compound & space group & system & functional & remark & energy of formation [eV] \\
\hline
La2ScPt4Ga3 & P-4m2 & Ga_Pt[0] defect (site 2 of 3), 30-atom cell, μi = μi(pure element) & MACE-MPA-0 (machine-learned potential) & - & 0.92 \\
RhAuCu4 & F-43m & neutral Rh vacancy, 24-atom cell, from the pure elements & PBEsol & - & 1.13 \\
Tl2SnTe5 & Fmmm & Te_Tl[0] defect (next to 12 Te and 2 Tl), 32-atom cell, μi = μi(pure element) & r2SCAN & - & 2.12 \\
Hf8Ga2C3N3 & P-3m1 & V_Hf[0] defect (next to 3 N), 48-atom cell, μi = μi(pure element) & vdW-DF3-opt1 & doubtful: it includes the strain energy of another functional's geometry & 3.24 \\
Mg2ScZn & F-43m & V_Mg[0] defect (next to 4 Mg and 4 Zn), 32-atom cell, μi = μi(pure element) & r2SCAN & doubtful & 0.88 \\
ScAl2N3 & P3m1 & V_Sc[0] defect (site 2 of 2), 48-atom cell, μi = μi(pure element) & PET-OMat-S (machine-learned potential) & - & 9.12 \\
NiAl7 & Fm-3m & neutral Al vacancy (next to 10 Al and 2 Ni), 64-atom cell, Al-rich & r2SCAN+rVV10 & - & 0.97 \\
hexagonal LaBr3 & - & V_La[0] defect, 24-atom simulation cell, Br-rich chemical potentials & PBEsol & - & 1.77 \\
V8GaC4 & P-1 & Vac_V[0] defect (site 4 of 4), 26-atom cell, μi = μi(pure element) & r2SCAN & - & 3.91 \\
HfAuAg & P4/nmm & Ag_Au[0] defect, 24-atom cell, μi = μi(pure element) & HSE06 & doubtful: it includes the strain energy of another functional's geometry & 0.80 \\
PtSnNb2S8 & - & neutral Pt-on-Nb antisite (site 2 of 2) in a sheet, 36-atom cell, from the pure elements & optB88-vdW & doubtful: it includes the strain energy of another functional's geometry & 2.29 \\
SrMg3SnN4 & Cm & neutral N vacancy (site 3 of 4), 27-atom cell, from the pure elements & HSE06 & doubtful: it includes the strain energy of another functional's geometry & 3.31 \\